DFT results

At the HSE06 hybrid DFT level, CsF6PdTl [Imma, no. 74] shows a calculated band gap E_g of 0.0 eV.
At the r2SCAN meta-GGA level, IrNi3 [P63/mmc, no. 194] shows a calculated band gap E_g of 0.0 eV.
According to HSE06 hybrid DFT, Mg3Si2Sr [C2/m, no. 12] has a calculated band gap E_g of 0.0 eV.
According to HSE06 hybrid DFT, CSc2Se [P63/mmc, no. 194] has a calculated band gap E_g of 0.0 eV.
According to r2SCAN meta-GGA, PaPuS3 [Pnma, no. 62] has a calculated band gap E_g of 0.0 eV.
At the HSE06 hybrid DFT level, Ag2MgNpS4 [P2/m, no. 10] shows a calculated band gap E_g of 1.8 eV.
At the r2SCAN meta-GGA level, CGePu3 [P63/mmc, no. 194] shows a calculated band gap E_g of 0.0 eV.
At the r2SCAN meta-GGA level, Ga5Ir2Y [Immm, no. 71] shows a calculated band gap E_g of 0.0 eV.
According to r2SCAN meta-GGA, O3SnSr [P21/c, no. 14] has a calculated band gap E_g of 3.2 eV. When O3SnSr (perovskite, Pnma) is measured, the optical gap is 4.06 eV.
At the r2SCAN meta-GGA level, F7Na3Sc [Cm, no. 8] shows a calculated band gap E_g of 0.0 eV.
According to r2SCAN meta-GGA, BiRh2O5 [Cmcm] has a calculated band gap E_g of 0.0 eV.
According to HSE06 hybrid DFT, H2O12Si4Zn3 [P-1, no. 2] has a calculated band gap E_g of 5.8 eV.
At the HSE06 hybrid DFT level, MnC2O4·2H2O [C2/c] shows a calculated band gap E_g of 3.8 eV.
At the HSE06 hybrid DFT level, Cl5La4Ni [Immm, no. 71] shows a calculated band gap E_g of 0.0 eV.
According to HSE06 hybrid DFT, AuGe4Rh3Y2 [P-4m2, no. 115] has a calculated band gap E_g of 0.0 eV.
At the HSE06 hybrid DFT level, CeF8K2Sr [I-4m2, no. 119] shows a calculated band gap E_g of 4.7 eV.